DFT results

Crystal, Symmetry, Method, Remark, Formation energy from the elements [eV per atom]
Ni4GeSi3, R3, PBEsol, doubtful: it includes the strain energy of another functional's geometry, -0.39